Formula	Space group	Method	Remark	Result
CoAl6Ge2	P-62m	DFT-r2SCAN	metallic, and in good metals electrons carry most of the heat	κe (Wiedemann–Franz, 300 K) 51 W/m·K; bulk modulus divided by modulus of rigidity 1.70; vl 6.27 km/s; transverse wave speed cT 3.60 km/s; average elastic wave velocity vm 4.00 km/s; Debye temperature (ΘD) 475 K; minimum lattice thermal conductivity 1.2 W/m·K
Zr8C4N3	C2/m	DFT-r2SCAN	-	average volume of zirconium atoms by Bader partitioning 13.1 Å^3; average volume of carbon atoms by Bader partitioning 14.4 Å^3; average volume of nitrogen atoms by Bader partitioning 13.2 Å^3
γ-disodium molybdate	-	DFT-r2SCAN	-	VB1–VB2 splitting 0.00 eV
HoNi4B	P6/mmm	DFT-r2SCAN	metallic, and in good metals electrons carry most of the heat	κe (Wiedemann–Franz, 300 K) 40 W/m·K; bulk modulus divided by modulus of rigidity 2.09; vl 5.56 km/s; transverse wave speed cT 3.01 km/s; average elastic wave velocity vm 3.35 km/s; Debye temperature (ΘD) 436 K; minimum lattice thermal conductivity 1.2 W/m·K
KSeO3F	P-3m1	DFT-r2SCAN	-	formation enthalpy -1.40 eV per atom
Cs3K3GeI8	R-3m	r2SCAN+rVV10	-	cesium electric field gradient (Vzz) -6.16 ×10²¹ V/m²; asymmetry parameter η of the Cs EFG tensor 0.48; Cs NQCC (absolute value) 0.511 MHz; highest-frequency Cs NQR line 0.107 MHz; potassium electric field gradient (Vzz) 0.89 ×10²¹ V/m²; asymmetry parameter η of the K EFG tensor 0.39
LaAgCdAs2	P3m1	DFT-r2SCAN	-	calculated E_gap 0.86 eV
CaRuF5	P2_1/c	DFT-r2SCAN	-	formation enthalpy -2.85 eV per atom
Sr3Pd4Zn4	I-43m	DFT-r2SCAN	-	DOS at the Fermi level 0.60 per eV per atom
YMgCo	C2/m	DFT-r2SCAN	-	mean Co spin moment together with the spin it induces in its surroundings 0.89 μ_B
SrZrSb	P4/nmm	r2SCAN+rVV10	-	incompressibility K 54.8 GPa
Ba3B2Se6	C2/m	r2SCAN+rVV10	-	mean atomic volume 29.6 Å3/atom
Sc2AgSi2	P4/mbm	DFT-r2SCAN	-	Drude plasma energy ħΩ_p 3.67 eV; r.m.s. Fermi speed 4.17 ×10⁵ m/s; product of resistivity and mean free path 16.6 ×10⁻¹⁶ Ω m²; lowest free-carrier plasma energy 3.54 eV; ωp,max 3.73 eV; ρλ product along the best axis 15.3 ×10⁻¹⁶ Ω m²
LaY2Cu2Ga2	R-3m	DFT-r2SCAN	-	lanthanum electric field gradient (Vzz) -5.00 ×10²¹ V/m²; asymmetry parameter η of the La EFG tensor 0.00; La NQCC (absolute value) 24.9 MHz; highest-frequency La NQR line 5.34 MHz; yttrium electric field gradient (Vzz) 5.84 ×10²¹ V/m²; asymmetry parameter η of the Y EFG tensor 0.00
CdSnSBr2	Cmcm	r2SCAN+rVV10	-	mean atoms-in-molecules (AIM) charge on Cd 1.06 e; mean atoms-in-molecules (AIM) charge on Sn 1.11 e; mean atoms-in-molecules (AIM) charge on S -0.96 e; mean atoms-in-molecules (AIM) charge on Br -0.61 e
LuNiZn4	P-6m2	DFT-r2SCAN	-	worst-axis ρ0λ 14.0 ×10⁻¹⁶ Ω m²
TiAlGe	Cmcm	DFT-r2SCAN	-	optical absorption per unit volume of a small spherical particle in water between 400 and 700 nm 11 μm²/μm³; optical absorption per unit volume of a small spherical particle in water between 700 and 1350 nm 4.5 μm²/μm³
VNi3Pd2	Cmmm	DFT-r2SCAN	-	interband imaginary permittivity ε″ at 0.5 eV 88; interband imaginary permittivity ε″ at 0.75 eV 68; interband imaginary permittivity ε″ at 1 eV 75; interband imaginary permittivity ε″ at 1.25 eV 70; interband imaginary permittivity ε″ at 1.5 eV 58; interband imaginary permittivity ε″ at 2 eV 37
Hf2Pd6Au	C2/m	DFT-r2SCAN	-	mean atoms-in-molecules (AIM) charge on Hf 1.85 e; mean atoms-in-molecules (AIM) charge on Pd -0.50 e; mean atoms-in-molecules (AIM) charge on Au -0.69 e
La3Ag	P4/mmm	DFT-r2SCAN	-	net magnetic moment μ 0.22 μB/atom
IrSbAs	P2_1/c	r2SCAN shifted to the HSE06 gap	-	static index of refraction (electronic only) 4.45; high-frequency dielectric constant 19.8; index of refraction at 589 nm 4.82; birefringence Δn at long wavelengths 0.213; birefringence at 589 nm 0.230; photon energy hν at the 1 per micron onset of direct absorption 1.21 eV
CaLa2Pt2	P4/mbm	DFT-r2SCAN	-	L* (CIELAB colour) 72; colour parameter a* 9; CIELAB b* 6; chroma C* 10
Fe5Si3	Cmmm	DFT-r2SCAN	-	shortest Fe–Si distance 2.35 Å; nearest-neighbour Fe–Fe distance 2.39 Å
MoRuSi	Pnma	DFT-r2SCAN	-	average interband dielectric loss factor ε″ over the 800–2500 nm band 48